Computed values

compound	system	theory	remark	core-level Zn 2p binding-energy shift (relative to its element's mean in the defect-free film) [eV]
amorphous InGaZnO₄ generated with a cooling rate of 3 K/ps	Zn atom (neighbours O at 1.88, 1.91, 2.08 and 2.39 Å; nearest metal Zn at 3.08 Å; 2.67 Å from the defect) at interstitial H (charge +1; as a hydroxyl; nearest metals Zn at 2.6 Å, Ga at 2.6 Å, Zn at 2.7 Å, In at 2.8 Å and In at 3.2 Å)	LAK ΔSCF on r2SCAN geometries	not checked against measurements; a learned potential made the glass; includes a lasting rearrangement of the glass; without the cell's charged background, about 0.2 eV higher per unit of positive charge	0.72